Computed values

surface reaction Si<sub>2</sub>H<sub>6</sub>(ads) + Cl(ads) → SiH<sub>3</sub>SiH<sub>2</sub>(ads) + HCl(ads) on Si-terminated TiSi(210) (lattice parameters b < c < a) | harmonic transition-state theory on r2SCAN+rVV10//rev-vdW-DF2 (remark: the same calculation in rev-vdW-DF2 missed its lab check on barriers; the barrier may be too low, as DFT didn't follow the whole path; the barrier may be far too high, as the path may not begin at the reactant's lowest pose) | lg(k<sub>rev</sub>/s⁻¹) at 300 °C, site-normalised, unit coverages 1.4